Computed values

## HfVS2Se2, freestanding sheet
PBEsol results
remark: doubtful
WF: 5.41 eV

## K2CoSe2 (Ibam)
PBEsol results
remark: not the ground state
ΔE_f: -0.70 eV/atom